Simulation summary

Within DFT-HSE06, the (110) face of V$_{3}$Mo$_{2}$Pd intermetallic (space group #123) (t$_{film}$ = 8.7 Å) is found to have a calculated band gap of 0.00 eV.

Within DFT-PBEsol, a neutral Ir vacancy in IrRhNiAl$_{3}$ intermetallic (space group #156) (calculated in a cell of 36 atoms) is found to have an electronic density of states near the Fermi level (within about 0.4 eV) of 0.450 states/eV per atom.

The (110) face of Ta$_{2}$VFe intermetallic (space group #123) (t$_{film}$ = 4.3 Å) was studied in DFT-PBEsol, where its specific surface energy equals 2.77 J/m^2.

Within DFT-r2SCAN, IrRhPd (space group P-3m1) is found to have a lattice constant a of 2.719 angstrom and a c lattice constant of 13.36 angstrom.

The (001) face of Ni$_{2}$Cu intermetallic (space group #141) (t$_{film}$ = 15.7 Å) was studied in HISS (remark: doubtful), where its spin polarisation of the electronic states near the Fermi level equals 18.00 %.

Nb$_{9}$Bi$_{2}$S$_{16}$ (niobium bismuth sulfide) (space group #8) (small pair separation) was studied in SevenNet-0 (machine-learned potential) (remark: doubtful: it includes the strain energy of another functional's geometry), where its binding energy E$_{b}$ of the defect pair (negative for attraction) equals 0.002 eV.

Within DFT-HSE06, ScPd$_{5}$Si (scandium palladium silicide) (space group #123) is found to have an electronic density of states near the Fermi level (within about 0.4 eV) of 0.149 states/eV per atom.

The (010) face of Pb$_{2}$HgS$_{3}$ (lead mercury sulfide) (space group #12) (t$_{film}$ = 14.8 Å) was studied in DFT-HSE06, where its E$_{vac}$ − E$_{CBM}$ equals 3.98 eV.

Within HSE12, the (10$\bar{1}$0) face of Mg$_{3}$Sc$_{3}$Pd$_{2}$Au intermetallic (space group #189) (t$_{film}$ = 6.2 Å) is found to have a workfunction of 3.37 eV.

a VZrCN(11$\bar{2}$0) slab (space group #166) (t$_{film}$ = 7.7 Å) was studied in DFT-r2SCAN, where its electronic density of states near the Fermi level (within about 0.2 eV) equals 0.486 states/eV per atom.

The (001) face of TiPd$_{4}$Ni$_{3}$Ge$_{4}$ (titanium palladium nickel germanide) (space group #111) (t$_{film}$ = 12.8 Å) was studied in HISS, where its electronic density of states near the Fermi level (within about 0.2 eV) equals 0.303 states/eV per atom, its spin polarisation of the electronic states near the Fermi level equals -20.74 % and its highest spin moment of any atom equals 0.991 μ_B.

Within vdW-DF2, MgPtIn$_{4}$ intermetallic (space group #140) is found to have an electronic density of states near the Fermi level (within about 0.4 eV) of 0.391 states/eV per atom.